the gas-phase reaction AlH3 → AlH + H2
functional: RPBE//PBE0-D3(BJ)
remark: the same calculation in ωB97M-V missed its lab check
heat of reaction, ΔH, at 298 K: 108.6 kJ mol⁻¹

protonolysis reaction Pt(CH2CHCH2)2(g) + HCl(g) → Pt(CH2CHCH2)Cl(g) + CH3CHCH2(g)
functional: ωB97M-V//ωB97X-D3(BJ)
remark: this method missed its lab check on transition metals' reaction enthalpies
reaction enthalpy ΔHr (298 K): -17.9 kJ mol⁻¹
ΔG_rxn (100 °C, 1 bar): -38.2 kJ mol⁻¹
ΔG_rxn (200 °C, 1 bar): -43.0 kJ mol⁻¹
ΔG_rxn (300 °C, 1 bar): -47.4 kJ mol⁻¹
ΔG_rxn (400 °C, 1 bar): -51.6 kJ mol⁻¹